First-principles data

Task: estimate the r2SCAN+rVV10 result for a surface Ta atom (bonded to 10 Ta, and to Ti of the adsorbate; 0.3 Å below the adsorbate-free surface's top heavy atom) beside the adsorbed product of the step TiCl3* → TiCl2* + Cl* (earlier: TiCl4 dissociates at its bond to Cl) on adsorbate-free Ta(110) (at a coverage of 0.81/nm²) (remark: may be in another magnetic state; the product may have lower forms).
Answer: shortest Ta–Ta bond length 2.65 Å, maximum Ta–Ta bond length 3.27 Å and interatomic distance of the Ta-Ti bond (substrate to adsorbate) 2.40 Å